Relaxed structures from a DFT study of the aqueous cleavage of the Si-O bond of Si(CH2CH2CF3)(CH3)2-OSiH3 (a cluster model of a silylated oxide or low-k film) by HF; 3 further explicit waters

They can include metastable forms and fragments. Learned potentials proposed many of the starting structures.

The reactants' complex (5 C, 4 F, 20 H, 4 O and 2 Si atoms, singlet), relaxed in B3LYP-D4 in a continuum of water:
35
pbc="F F F"
C 2.298 -0.59 2.258
Si 1.508 -0.267 0.603
C 2.628 -0.708 -0.811
C -0.138 -1.149 0.454
C -1.175 -0.674 1.478
C -2.464 -1.455 1.45
F -2.288 -2.772 1.721
F -3.095 -1.4 0.251
F -3.353 -0.996 2.365
O 1.17 1.382 0.49
Si 1.312 2.724 1.446
F -2.591 1.683 -1.307
O -0.164 -0.261 -3.465
O -2.81 -0.644 -2.798
O -0.264 1.887 -1.837
H 1.631 -0.311 3.09
H 3.24 -0.027 2.365
H 2.532 -1.663 2.357
H 3.602 -0.203 -0.709
H 2.807 -1.796 -0.836
H 2.184 -0.411 -1.774
H -0.52 -1.011 -0.57
H 0.059 -2.228 0.577
H -1.446 0.379 1.311
H -0.795 -0.754 2.508
H 2.74 3.007 1.727
H 0.593 2.522 2.727
H 0.711 3.854 0.703
H -1.574 1.792 -1.506
H 0.382 -0.979 -3.11
H -1.097 -0.524 -3.268
H -2.935 -1.39 -2.192
H -2.864 0.151 -2.226
H 0.279 1.723 -1.033
H -0.103 1.109 -2.44

The products' complex (5 C, 4 F, 20 H, 4 O and 2 Si atoms, singlet), relaxed in B3LYP-D4 in a continuum of water:
35
pbc="F F F"
C -2.517 1.471 -1.007
Si -2.059 0.946 0.711
C -3.364 1.3 1.977
C -1.491 -0.832 0.793
C -0.535 -1.258 -0.325
C -0.108 -2.702 -0.233
F -1.156 -3.563 -0.226
F 0.606 -2.971 0.888
F 0.674 -3.067 -1.278
O 2.987 0.176 0.414
Si 2.877 -0.366 1.972
F -0.743 1.867 1.133
O 1.543 2.194 -0.501
O 3.038 -0.979 -2.076
O 1.072 0.811 -2.831
H -3.36 0.86 -1.372
H -2.826 2.529 -1.029
H -1.674 1.339 -1.704
H -3.619 2.372 1.99
H -4.279 0.733 1.74
H -3.031 1.007 2.986
H -2.404 -1.453 0.768
H -1.03 -0.993 1.782
H 0.39 -0.663 -0.321
H -0.996 -1.136 -1.317
H 1.469 -0.369 2.439
H 3.424 -1.742 1.988
H 3.675 0.488 2.891
H 1.287 1.768 -1.358
H 0.73 2.193 0.035
H 2.457 0.981 0.129
H 3.889 -0.761 -2.484
H 3.107 -0.647 -1.149
H 1.748 0.114 -2.642
H 0.219 0.353 -2.782

An intermediate (5 C, 4 F, 20 H, 4 O and 2 Si atoms, singlet), relaxed in B3LYP-D4 in a continuum of water:
35
pbc="F F F"
C 2.615 0.781 -0.983
Si 1.053 0.587 0.043
C 1.242 0.8 1.913
C -0.555 0.521 -0.988
C -0.745 -0.711 -1.874
C -1.981 -0.648 -2.731
F -2 0.419 -3.571
F -3.125 -0.573 -2.003
F -2.112 -1.747 -3.521
O 1.101 -1.231 0.213
Si 2.062 -2.475 -0.189
F 0.71 2.527 0.037
O -1.436 2.771 1.429
O -1.224 -1.578 1.515
O -2.384 0.583 2.162
H 2.507 0.256 -1.948
H 3.48 0.333 -0.464
H 2.852 1.833 -1.194
H 1.689 1.771 2.17
H 0.269 0.74 2.424
H 1.874 -0.002 2.324
H -0.552 1.422 -1.618
H -1.42 0.628 -0.315
H -0.836 -1.633 -1.284
H 0.101 -0.849 -2.564
H 3.398 -2.392 0.466
H 2.295 -2.561 -1.658
H 1.418 -3.744 0.246
H -0.6 2.721 0.871
H -2.095 3.226 0.882
H -1.939 1.495 1.823
H -0.342 -1.516 1.049
H -1.056 -2.086 2.324
H -1.854 -0.274 1.88
H -2.409 0.606 3.135
